First-principles data

At the DFT-r2SCAN level, Si (Fd-3m) (in shear on (110) along [001], other stresses relaxed) shows a distance between the Si-Si neighbours that the load stretches most (at 0% shear strain) of 2.356 Å, a distance between the Si-Si neighbours that the load stretches most (at 1.4% shear strain) of 2.363 Å, a distance between the Si-Si neighbours that the load stretches most (at 3.5% shear strain) of 2.376 Å, a distance between the Si-Si neighbours that the load stretches most (at 7% shear strain) of 2.399 Å, a distance between the Si-Si neighbours that the load stretches most (at 10.5% shear strain) of 2.423 Å and a distance between the Si-Si neighbours that the load stretches most (at 14% shear strain) of 2.449 Å.